Calculations on InGaPSb (space group R3m) (biaxial ε_∥ = -0.75%, (0001) plane) with DFT-PBEsol (remark: without LO-TO splitting) yield a highest-frequency Γ mode without LO–TO splitting of 332 1/cm.
With PET-MAD-S 1.6 (machine-learned potential), we obtain for Ta2WCN2 (space group Pm) (remark: without LO-TO splitting) a highest-frequency Γ mode without LO–TO splitting of 742 1/cm.